Ge2N8SiSn3 (No. 6), substitutional Bi impurity at the Sn site (site 3 of 3), 1 of 9 replaced
functional: DFT-PBE
substitution energy E_sub: 2.51 eV

GeO8Si3 (No. 65), substitutional Al impurity at the Si site (site 2 of 2), 1 of 6 replaced
functional: PBE+D3
remark: doubtful: it includes the strain energy of another functional's geometry
substitution energy E_sub: 0.53 eV

GaIn3O6 (No. 146), substitutional F impurity at the O site (site 2 of 2), 1 of 24 replaced
functional: DFT-PBE
remark: doubtful
substitution energy E_sub: -0.45 eV

Mo3Se2Te6W (No. 187), substitutional I impurity at the Se site, 1 of 6 replaced
functional: WC
remark: doubtful: it includes the strain energy of another functional's geometry
substitution energy E_sub: 1.07 eV

GeSi7 (No. 6), substitutional As impurity at the Si site (site 1 of 7), 1 of 28 replaced
functional: PET-MAD-S 1.6 (machine-learned potential)
substitution energy E_sub: 0.07 eV

AlGa2O6Sc (No. 146), substitutional Mg impurity at the Ga site (site 2 of 2), 1 of 8 replaced
functional: PET-OMat-S (machine-learned potential)
substitution energy E_sub: -0.67 eV

NbSe2TaTe2 (No. 187), substitutional Bi impurity at the Se site, 1 of 8 replaced
functional: r²SCAN+rVV10
remark: doubtful: it includes the strain energy of another functional's geometry
substitution energy E_sub: 2.31 eV

α-lead fluoride, substitutional Bi impurity at the Pb site, 1 of 8 replaced
functional: PET-OMat-S (machine-learned potential)
substitution energy E_sub: 1.94 eV

Al2PAs (P-3m1), Ge substituting for Al (site 2 of 5), 1 in 24
functional: SevenNet-0 (machine-learned potential)
substitution energy E_sub: 1.17 eV

HfO6Sr2Zr (No. 87), substitutional Y impurity at the Sr site, 1 of 6 replaced
functional: PET-OMat-S+D3(BJ) (machine-learned potential)
substitution energy E_sub: 0.61 eV

boron arsenide, substitutional Si impurity at the B site in a sheet, 1 of 16 replaced
functional: DFT-PBEsol
remark: doubtful: it includes the strain energy of another functional's geometry
substitution energy E_sub: 0.84 eV

Bi2MnSe2Te2 (No. 1), substitutional As impurity at the Se site (next to 3 Bi), 1 of 8 replaced
functional: DFT (LDA)
remark: doubtful: it includes the strain energy of another functional's geometry
substitution energy E_sub: 0.83 eV

C2HfSi (No. 160), substitutional Bi impurity at the Hf site, +2.25% biaxial strain in the (0001) plane (indexed on the ordered cell), 1 in 7
functional: PET-OMat-S (machine-learned potential)
substitution energy E_sub: 3.53 eV

InAlN2 (Pmc21), Cd substituting for In, under +0.8% of biaxial strain in the (001) plane (on the ordered crystal's own axes), 1 in 8
functional: DFT-PBE
substitution energy E_sub: 2.17 eV

Ni5Pt3Si8 (No. 6), substitutional Au impurity at the Ni site (site 5 of 5), 1 of 10 replaced
functional: DFT-r2SCAN
remark: doubtful: it includes the strain energy of another functional's geometry
substitution energy E_sub: 1.75 eV

Al2NP (No. 21), substitutional Se impurity at the P site, +0.8% biaxial strain in the (110) plane (indexed on the ordered cell), 1 in 8
functional: DFT-PBE
substitution energy E_sub: -0.45 eV